Simulation summary

## gaseous HfCp(OH)3⁺, doublet, cation of: (cyclopentadienyl)trihydroxohafnium
ωB97X-D3(BJ) results
highest Hirshfeld spin population on one hydroxo ligand: 0.04

## r-TiO2 (rutile phase), (001) film clamped to the lattice of RhO2, space group P42/mnm, the ideal rutile cell's axes a ≤ b, single domain at 0 K and fixed strain
LDA results
remark: the same calculation in r2SCAN+rVV10 missed its lab check; undoped rutile TiO2 comes out much too soft
mean static permittivity: 164
static permittivity normal to the film: 205
static permittivity along a: 143
static permittivity along b: 143
static permittivity along c: 205

## oxygen atom at a regular site near the amorphous SiO2/amorphous InGaZnO4 interface, structural model 2, 6.6 Å into the amorphous InGaZnO4 from interface 1, total charge +1, reaction: O-H → H on another O, sought towards the channel's middle
HSE06 + transition-state theory with a kT/h prefactor results
remark: one path at one site in one model; not checked against measurements
log10 of the zero-point-corrected forward rate per second (at 125 °C): 10.7
log10 of the zero-point-corrected forward rate per second (at 400 °C): 11.8
log10 of the zero-point-corrected reverse rate per second (at 125 °C): -13.1
log10 of the zero-point-corrected reverse rate per second (at 400 °C): -2.2

## electron-impact ion-pair formation of Ba⁺ and I⁻ from gas-phase BaI
ωB97M-V//ωB97X-D3(BJ) results
remark: not checked against measurements; the neutral has a lower form
thermochemical threshold energy at 0 K: 5.38 eV

## anatase (TiO2), Fe_Ti, charge -1, spin 5/2, about D2d symmetry, nucleus: Fe with 6 O at 1.98 to 2.04 Å, part of the defect and with the most spin
HSE06 results
net spin on the atom (in its Voronoi cell): 4.282 electrons
net s spin on the atom (in its PAW sphere): 0.012 electrons
net p spin on the atom (in its PAW sphere): 0.020 electrons
net d spin on the atom (in its PAW sphere): 4.214 electrons

## Si(100)-(2×1):H with one H on each dimer atom, etch step (*Si)SiCl3 + HCl(g) → *SiH + SiCl4(g) (HCl breaking the last Si-Si back bond; once the site has reacted with 2 HCl), cell area 1.18 nm²
r2SCAN+rVV10 results
zero-point correction to the adsorption energy before reaction: 0.02 eV

## clean tungsten (110) surface, tetrakis(dimethylamido)hafnium adsorbed on a full inhibitor layer of 1,2-ethanedithiol (bound by ethanedithiol → C2H4* + 2 S* + H2; 2.0 per nm²), supercell area of 1.48 nm²
transition-state theory on rev-vdW-DF2//r2SCAN+rVV10 results
remark: not checked against measurements; the inhibitors move aside, over an unknown barrier; with estimated vibrations
log10 of the rate constant of molecular desorption in s⁻¹ (150 °C): 12.6

## clean TiN(100), inhibitor layer of benzotriazole (bound by benzotriazole → C6H4N3* + ½ H2), supercell area of 1.78 nm²
optB88-vdW//r2SCAN+rVV10 results
remark: r2SCAN+rVV10 missed its lab check on layers' densities and losses; its electronic state is in doubt
reaction energy per added molecule (from 0 to 0.6 per nm²): -2.05 eV
reaction energy per added molecule (from 0.6 to 1.1 per nm²): -2.22 eV
reaction energy per added molecule (from 1.1 to 1.7 per nm²): -2.18 eV
reaction energy per added molecule (from 1.7 to 2.2 per nm²): -2.24 eV
reaction energy per added molecule (from 2.2 to 2.8 per nm²): -2.35 eV
reaction energy per added molecule (from 2.8 to 3.4 per nm²): -2.21 eV

## the aqueous cleavage of the Ge-O bond of Ge(OH)3-OGeH3 (a cluster model of GeO2) by OH⁻, 3 further explicit waters, etchant at 1 mol/L, associative path
r2SCAN-D4/SMD//B3LYP-D4 results
remark: this method missed its lab check
Gibbs energy of the reactant complex relative to the separated reactants (25 °C): -12.9 kJ/mol
Gibbs energy of the first transition state relative to the separated reactants (Ge-O forms and H transfer, 25 °C): 16.5 kJ/mol
Gibbs energy of the intermediate relative to the separated reactants (adduct, 25 °C): -15.7 kJ/mol
Gibbs energy of the second transition state relative to the separated reactants (Ge-O breaks, 25 °C): 16.4 kJ/mol
Gibbs energy of the product complex relative to the separated reactants (25 °C): -7.0 kJ/mol

## GaN(0001), with NH2 on three in four of the top Ga atoms and NH3 on the rest, band of the scissor of NH2 bonded to Ga (the 3rd highest in wavenumber of 4 such; 2 modes per cell), 1.0 nm² cell
PBEsol results
remark: not checked against measurements; the slab has an unscreened polarization field
infrared intensity (per cell, field normal to the surface): 0.0 km/mol

## hafnium silicide (Hf5Si3) (#193)
r2SCAN results
lattice constant a: 7.861 Å
lattice constant c: 5.481 Å
lab value: a = 7.888, c = 5.557 Å (D8_8 hexagonal)

## the gas-phase silylation Rh(acac)(cod) + SiH4 → Rh(SiH3)(cod) + Hacac, Hacac: acetylacetone (enol), acac: acetylacetonate, cod: 1,5-cyclooctadiene
ωB97X-D3(BJ) results
Rh-Si distance (new bond in the first product): 2.33 Å
Rh-Si Mayer bond order (new bond in the first product): 0.93
Hirshfeld charge on the Rh in the first product: 0.24 e
H-O distance (new bond in the second product): 1.01 Å
H-O Mayer bond order (new bond in the second product): 0.86

## monoclinic HfO2 (#14), N_i, charge 0, spin 1/2, about C1 symmetry, nucleus: O with 3 Hf at 2.04 to 2.16 Å, 2.5 Å from the atom with the most spin
r2SCAN on HSE06 geometries results
remark: in a test radical the isotropic part was over 25% off the all-electron value
isotropic ¹⁷O hyperfine coupling a: -17.6 MHz
axial ¹⁷O hyperfine coupling b (A∥ = a + 2b): -9.93 MHz

## loss of one H atom from adsorbed CNH2 to the Co/Si-terminated CoSi(100) surface, leaving CNH* and H*
rev-vdW-DF2 results
remark: this method missed its lab check
activation barrier from the adsorbed reactant: 0.78 eV

## alpha-Al2O3, Vac_Al, ground-state configuration in each charge state
HSEsol results
remark: not checked against measurements
lowest principal value of the elastic dipole (positive if it expands the crystal) (charge -3, Fermi level at the valence band top): -2.1 eV
middle principal value of the elastic dipole (positive if it expands the crystal) (charge -3, Fermi level at the valence band top): 16.5 eV
highest principal value of the elastic dipole (positive if it expands the crystal) (charge -3, Fermi level at the valence band top): 16.5 eV

## an isolated pair of neutral Hf atoms, lowest electronic state found, spin-unrestricted
scalar-relativistic r2SCAN results
expectation value of S² (0.9 Å apart): 2.01
expectation value of S² (1 Å apart): 2.01
expectation value of S² (1.1 Å apart): 2.01
expectation value of S² (1.2 Å apart): 2.01
expectation value of S² (1.3 Å apart): 2.02
expectation value of S² (1.4 Å apart): 1.01